Simulation summary

1. B$_{3}$FeTa (Cmcm): DFT (r2SCAN) density 10.22 g/cm³, cohesive energy 6.77 eV/atom, states at Fermi level 0.29 per eV per atom
2. ordered Cs$_{0.75}$Na$_{0.25}$Pb (Cmcm): DFT (r2SCAN) density 5.73 g/cm³, energy above competing phases -17 meV/atom, cohesive energy 2.20 eV/atom
3. LiO$_{4}$TiV (C2/m): r2SCAN+U density 3.69 g/cm³, energy above competing phases 61 meV/atom
4. LuOs$_{2}$Sc (Fm$\bar{3}$m): DFT (r2SCAN) density 14.34 g/cm³, cohesive energy 6.41 eV/atom, states at Fermi level 1.059 per eV per atom
5. LiH (F-43m): DFT (PBE) density 0.67 g/cm³, energy above competing phases 48 meV/atom, cohesive energy 2.31 eV/atom [experimental value: LiH (Fm-3m): cohesive energy 467.56 kJ/mol (298 K); LiH (fcc, Fm-3m): density 0.775 g/cm³]
6. Na3MoCl6 (P-31c): r2SCAN+U density 2.50 g/cm³, energy above competing phases -11 meV/atom
7. Ca$_{2}$F$_{12}$Ni$_{3}$ (P312): r2SCAN+U density 3.65 g/cm³, energy above competing phases 14 meV/atom
8. F$_{6}$FeTc (P$\bar{1}$): r2SCAN+U density 4.23 g/cm³
9. Au$_{4}$PbRb (F$\bar{4}$3m): DFT (r2SCAN) density 13.22 g/cm³, energy above competing phases 149 meV/atom, cohesive energy 2.92 eV/atom, states at Fermi level 0.77 per eV per atom
10. P$_{4}$S$_{16}$ (P$\bar{1}$): r2SCAN+D3 density 2.04 g/cm³
11. gadolinium oxytelluride (P$\bar{3}$m1): DFT (r2SCAN) density 7.97 g/cm³, energy above competing phases 91 meV/atom, cohesive energy 6.30 eV/atom
12. Cu$_{4}$O$_{9}$Rb$_{5}$ (Immm): DFT (r2SCAN) density 3.82 g/cm³, energy above competing phases 82 meV/atom, cohesive energy 3.55 eV/atom
13. I$_{6}$NbRu (F222): r2SCAN+rVV10 density 5.89 g/cm³, energy above competing phases 67 meV/atom, cohesive energy 3.13 eV/atom, states at Fermi level 0.51 per eV per atom
14. RbIrF5 (P4/mmm): DFT (r2SCAN) density 4.79 g/cm³, energy above competing phases 52 meV/atom, cohesive energy 3.86 eV/atom
15. PdReTi$_{2}$ (Fm$\bar{3}$m): DFT (PBE) density 10.46 g/cm³, energy above competing phases -13 meV/atom, cohesive energy 6.00 eV/atom, states at Fermi level 0.97 per eV per atom
16. B$_{3}$C$_{4}$Lu$_{4}$ (C2/m): DFT (r2SCAN) density 9.40 g/cm³, energy above competing phases -14 meV/atom, cohesive energy 6.68 eV/atom, states at Fermi level 0.16 per eV per atom
17. PbGeO3 (R-3): r2SCAN+rVV10 density 7.25 g/cm³, energy above competing phases -16 meV/atom, cohesive energy 4.83 eV/atom [experimental value: PbGeO3 (phase not stated): density 6.54 g/cm³ (single crystal)]
18. LuPt2Si (Pnma): DFT (r2SCAN) density 14.63 g/cm³, energy above competing phases -13 meV/atom, cohesive energy 6.33 eV/atom, states at Fermi level 0.34 per eV per atom
19. wurtzite LaN (P63mc): DFT (PBE) density 5.74 g/cm³, cohesive energy 6.04 eV/atom [experimental value: LaN (Fm-3m): density 6.73 g/cm³, cohesive energy 289 kcal/mol (six-coordinate structure)]
20. MoOs$_{2}$Re (Cmcm): DFT (r2SCAN) density 18.90 g/cm³, energy above competing phases 58 meV/atom, cohesive energy 7.37 eV/atom, states at Fermi level 0.78 per eV per atom
21. Fe$_{4}$O$_{17}$Rb$_{13}$ (P1): r2SCAN+U density 3.82 g/cm³, energy above competing phases 31 meV/atom
22. ordered RbI$_{0.6}$Br$_{0.2}$Cl$_{0.2}$ (I4mm): r2SCAN+rVV10 density 3.44 g/cm³, cohesive energy 2.99 eV/atom
23. fcc nickel: DFT (r2SCAN) density 9.26 g/cm³, cohesive energy 4.65 eV/atom, states at Fermi level 1.179 per eV per atom [experimental value: density 8.9 g/cm³ (fibre), cohesive energy 431 kJ/mol]
24. CuLuTe$_{5}$Zn$_{3}$ (P3m1): DFT (r2SCAN) density 6.34 g/cm³, energy above competing phases 19 meV/atom, cohesive energy 3.12 eV/atom
25. LiHoP2S6 (P-31c): r2SCAN+rVV10 density 3.23 g/cm³, energy above competing phases 7 meV/atom
26. Br$_{3}$RhTe$_{6}$ (R$\bar{3}$c), spin polarization neglected: DFT (PBE) density 4.62 g/cm³, cohesive energy 2.76 eV/atom
27. ScCrC2 (P63/mmc): DFT (r2SCAN) density 4.83 g/cm³, cohesive energy 6.07 eV/atom, states at Fermi level 0.37 per eV per atom
28. CdF$_{6}$InRb (Ima2): DFT (r2SCAN) density 3.96 g/cm³, cohesive energy 3.80 eV/atom
29. Ba$_{2}$Ge$_{3}$Zn (P6/mmm): r2SCAN+rVV10 density 5.73 g/cm³, cohesive energy 3.67 eV/atom, states at Fermi level 0.38 per eV per atom
30. K2Ni2CoF9 (P3m1): r2SCAN+U density 3.81 g/cm³, energy above competing phases 29 meV/atom
31. tetragonal As2 B1 Mo1 O9 (P4cc): r2SCAN+U density 4.17 g/cm³, energy above competing phases -15 meV/atom
32. RhS$_{3}$Sc (R$\bar{3}$): DFT (r2SCAN) density 4.11 g/cm³, cohesive energy 5.03 eV/atom